Computed values

At the PBEsol level, a 2D sheet of MoSTe (remark: doubtful) shows an EA of 3.45 eV.

At the PBEsol level, the (11-20) surface of Ga2NAs (space group R3m) (5.4 Å film) shows an EA of 4.61 eV.

According to LDA, a (11-20)-oriented Ge5Si2C3 surface (space group #160) (6.9 Å thick layer) has an EA of 4.54 eV.

According to LDA, a (11-20)-oriented HgTiN2 surface (space group #156) (6.9 Å thick layer) has an EA of 3.47 eV.

According to PBEsol, a (010)-oriented Ga2AlAs3 surface (space group #44) (18.1 Å thick layer) has an EA of 4.30 eV.

At the PBE level, a (010)-oriented SnSiO4 surface (space group #65) (12.9 Å thick layer) shows an EA of 5.66 eV.

At the PBE level, a (110)-oriented Cs2SiF6 surface (space group #225) (12.5 Å thick layer) shows an EA of 1.31 eV.

At the r2SCAN level, a (001)-oriented CsI surface (space group #225) (7.8 Å thick layer) shows an EA of 1.06 eV. In the lab, CsI (Pm-3m) shows an electron affinity of 0.1 eV.

At the PBEsol level, a (100)-oriented CdZn4SSe4 surface (space group #44) (4.0 Å thick layer) shows an EA of 3.48 eV.

At the PBE level, a (110)-oriented double perovskite Ba2YNbO6 surface (12.0 Å thick layer) shows an EA of 2.74 eV.

According to HSE06@PBE, a sheet of Sb2OS2 (space group C2/m) (2 layers) has an EA of 3.38 eV.

According to PBEsol, a (11-20)-oriented Ga5As2Sb3 surface (space group #160) (8.4 Å thick layer) has an EA of 4.02 eV.